Simulation summary

CdInAsS [R3m, rhombohedral], +1.5% uniaxial strain along [0001] by r2SCAN-L → E_strained − E_unstrained 1.221 meV atom⁻¹, stress along the uniaxial loading direction (positive for tension) 1.236 GPa
InGa3As2Sb2 [R3m] by LDA → volume 26.4 A^3/atom
RbVCl3 [P63/mmc, hexagonal] by PBEsol (remark: not the ground state; doubtful: the cells may be in different spin or electronic states, so their differences needn't come from the stated change) → max. Γ phonon freq. (computed cell) 320.1 cm⁻¹
CaZn3Ga [I4mm], on the lattice of SrZn3Ga by r2SCAN-L → near-Fermi-level density of states (DOS, window half-width ≈ 0.2 eV) 0.415 states/eV per atom
Rb3YBr6 [R-3, rhombohedral] by PBEsol → volume 40.1 A^3/atom
Mg2CdZnSe2S2 [C2] by r2SCAN+D3(BJ) → harmonic mean of the directional hole effective masses 0.485 m0, mixing enthalpy with respect to I-42m Mg2CdZnSe4 and I-42m Mg2CdZnS4 3.531 meV atom⁻¹
ordered Ge0.25Si0.75 [R-3, rhombohedral], +1% uniaxial strain along [0001], other dimensions held by optB86b-vdW → near-Fermi-level density of states (DOS, window half-width ≈ 0.2 eV) 0.093 states/eV per atom
RbIBr2 [P63/mmc, hexagonal] by r²SCAN → E_f -1.19 eV atom⁻¹
InGa2Al2Sb5 [I-4m2, tetragonal] by r²SCAN (remark: without LO-TO splitting) → top zone-centre optical mode 335 cm⁻¹
HfTi2S3 [P-62c, hexagonal] by PBEsol → near-Fermi-level density of states (DOS, window half-width ≈ 0.4 eV) 0.257 states/eV per atom, polycrystalline shear modulus in the Voigt-Reuss-Hill approximation 105.6 GPa, Young's modulus E in the Hill approximation 258.8 GPa, max. Γ phonon freq. (computed cell) 390.2 cm⁻¹, mixing enthalpy with respect to P-6m2 TiS and P-6m2 HfS 18.38 meV atom⁻¹, ν (Hill average) 0.226
Al5As4Sb [Imm2] by PET-OMAD-S (machine-learned potential) → ΘD (elastic) 343.1 K
Cu2Zn3 [R-3m, rhombohedral] by r²SCAN → near-Fermi-level density of states (DOS, window half-width ≈ 0.2 eV) 0.204 states/eV per atom